{"compound": "tetragonal UIr2Si2", "space_group": "#129", "method": "hybrid DFT (HSE06)", "remark": "not the ground state", "electronic density of states near the Fermi level (within about 0.2 eV) [states/eV per atom]": 0.325, "spin polarization ratio near the Fermi energy [%]": -18.80, "maximum site-projected spin moment [Bohr magnetons]": 2.041, "experiment": "ordered moment 0.1 μB (CaBe2Ge2 type, for U, neutron diffraction)"}
{"compound": "Sr3GeO5", "space_group": "P-43m", "method": "AM05", "heat of formation [eV/atom]": -2.58}
{"compound": "monoclinic C10H10Cl6IN2P", "space_group": "#12", "method": "HSE06+D3(BJ)", "electron effective mass m* [m_0]": 1.13}
{"compound": "tetragonal Ru4CuAl5", "space_group": "#123", "method": "BLYP", "electronic density of states near the Fermi level (within about 0.2 eV) [states/eV per atom]": 0.595}
{"compound": "tetragonal Fe2CoNi9", "space_group": "#123", "method": "MEAM (force field)", "average volume per atom [Å3/atom]": 11.1}
{"compound": "monoclinic Mn3Fe4Co", "space_group": "#10", "method": "MEAM (force field)", "remark": "without LO-TO splitting", "top zone-centre optical mode [cm-1]": 284}
{"compound": "Cd2Zn3S3Se2", "space_group": "R-3m", "method": "DFT (r2SCAN)", "heat of formation [eV/atom]": -0.61}
{"compound": "bcc Ar", "space_group": "#229", "method": "G0W0+BSE", "Eb (lowest direct exciton) [eV]": 2.550, "first bright exciton energy EX [eV]": 10.97, "n(589 nm) with excitonic effects": 1.307, "experiment": "Ar (fcc, Fm-3m): exciton binding energy 2.36 eV (Wannier series Rydberg, fitted for n >= 2); Ar (solid, Fm-3m): refractive index 1.291 (at 589 nm, 20 K)"}
{"compound": "Ge6SSe3Te2", "space_group": "P3m1", "system": "+2% biaxial strain in the (0001) plane", "method": "DFT (r2SCAN)", "remark": "doubtful", "hole eff. mass (directional harmonic avg.) [m_0]": 0.174}
{"compound": "monoclinic CdAsI", "space_group": "#11", "method": "HISS", "calculated energy band gap [eV]": 0.00}
{"compound": "cubic HfPdCdAl", "space_group": "#216", "method": "MS-PBEl", "average volume per atom [Å3/atom]": 17.6}
{"compound": "rhombohedral HfTaV2O6", "space_group": "#146", "system": "under 20 GPa", "method": "DFT (r2SCAN)", "volumetric change [%]": -8.382}